Calculated properties

rigid-ion Morse (force field) run on BCT-ZnO finished: elastic constant C44 = 34.84 GPa, Poisson's ratio (Hill average) = 0.401, longitudinal speed of sound in a polycrystal = 5.630 km/s, transverse speed of sound in a polycrystal = 2.285 km/s, elastic Debye temperature = 335.1 K [experiment: ZnO (P63mc): Poisson's ratio 0.35, longitudinal speed of sound 6.37 km/s (303 K), transverse speed of sound 3 km/s, Debye temperature 415 K]
PBEsol run on VPt₂NiSi₂ in Pmc2₁ finished: magnetic moment = 0.30 μB/atom